quartz (SiO₂) [P3₂21], H interstitial complexed with B replacing Si, total spin moment of 1 μB in the -1 charge state and 0 μB in the -2 charge state by HISS (remark: one charge is never the lowest (negative U); it has rearranged away from the named sites; the pair isn't bound at some charges; one vibration describes it poorly; such values missed their lab check) -> Huang-Rhys parameter for charge state -1, from the relaxed geometry of charge state -2 80, accepting-mode phonon energy ħΩ for charge state -1, along the -1/-2 configuration coordinate 33 meV, Huang-Rhys parameter for charge state -2, from the relaxed geometry of charge state -1 45, accepting-mode phonon energy ħΩ for charge state -2, along the -1/-2 configuration coordinate 62 meV, PL FWHM (0 K, hole capture, initial charge -2) 0.77 eV
monoclinic HfO₂ [P2₁/c], interstitial Hf, total spin moment of 0 μB in the 0 charge state and 1 μB in the -1 charge state by DFT-r2SCAN (remark: one vibration describes it poorly; such values missed their lab check) -> Huang-Rhys parameter for charge state 0, from the relaxed geometry of charge state -1 44, accepting-mode phonon energy ħΩ for charge state 0, along the 0/-1 configuration coordinate 9 meV, accepting-mode phonon energy ħΩ for charge state -1, along the 0/-1 configuration coordinate 15 meV
wurtzite GaN [P63mc], interstitial F, net spin 0 μB at charge +1 and 1 μB at charge 0 by DFT-HSE06 (remark: one charge is never the lowest (negative U); one vibration describes it poorly; from an extrapolated curve; such values missed their lab check) -> Huang-Rhys parameter for charge state +1, from the relaxed geometry of charge state 0 47, Huang-Rhys parameter for charge state 0, from the relaxed geometry of charge state +1 110
monoclinic ZrO₂, Ru replacing Zr, total spin moment of 0 μB in the -2 charge state and 1 μB in the -3 charge state by DFT-HSE06 (remark: a lower electronic state was found; one charge is never the lowest (negative U); one vibration describes it poorly; from an extrapolated curve; such values missed their lab check) -> Huang-Rhys parameter for charge state -3, from the relaxed geometry of charge state -2 80